First-principles data

According to r2SCAN, a (110) film of MnPt2Al (about 12 Å thick, with In for the outermost Al) has an E_vac − EF of 4.4 eV. At the PBEsol level, a thin film exposing the (110) face of RuTi (thickness ~9 Å, Al replacing the outermost Ti atoms) shows an E_vac − EF of 4.7 eV. At the PBEsol level, the hexagonal RuNbGe (11-20) surface (space group No. 187) (t_film = 10.6 Å) shows an E_vac − EF of 4.5 eV. At the optPBE-vdW level, a thin film exposing the (101) face of PdTi₂ (~12 Å thick) shows an E_vac − EF of 3.5 eV. According to PBEsol+SOC, the (100) surface of YbMn2Ge2 (space group I4/mmm) (5.8 Å film) has an E_vac − EF of 3.9 eV. At the r2SCAN+D3(BJ) level, a 2D form of monoclinic TiCu₂Te₃ (space group No. 11) (layer count 1) shows an E_vac − EF of 4.5 eV. At the LDA level, the (101) surface of V8Sn (space group I4/mmm) (5.8 Å film) shows an E_vac − EF of 3.6 eV. According to LDA, the rhombohedral Mn₃N₂ (0001) surface (space group No. 167) (t_film = 6.8 Å) (remark: doubtful: the result may owe much to the strain of another method's geometry) has an E_vac − EF of 5.5 eV. According to r2SCAN+D3(BJ), the hexagonal Ga₃Ba (10-11) surface (space group No. 194) (t_film = 7.3 Å) has an E_vac − EF of 3.4 eV. According to HSE06, the (11-20) surface of SrMgCu2Zn2 (space group P-3m1) (4.3 Å film) has an E_vac − EF of 3.5 eV. According to LDA, the tetragonal Ir₂HfMg (110) surface (space group No. 123) (t_film = 6.8 Å) has an E_vac − EF of 4.5 eV. At the r2SCAN level, a substitutional Sc impurity at the W site (ScW) in a sheet of WSe₂ (x_Sc = 25%) shows an E_vac − EF of 5.5 eV. According to PBEsol, the MoCuO₄-III (100) surface (t_film = 9.3 Å) (remark: not the ground state) has an E_vac − EF of 4.8 eV. At the MGGAC level, a substitutional I impurity at the S site (I_S) (site 2 of 3) in a sheet of VMoS₃Se (x_I = 16.7%) (remark: doubtful) shows an E_vac − EF of 6.2 eV. According to PBEsol, the hexagonal NiTaSi (10-10) surface (space group No. 189) (t_film = 5.3 Å) has an E_vac − EF of 4.1 eV. According to PBEsol, the cubic WO₂ (111) surface (space group No. 225) (t_film = 14.1 Å) has an E_vac − EF of 3.5 eV. Experimentally, WO2 (P21/c) has a work function of 4.95 eV.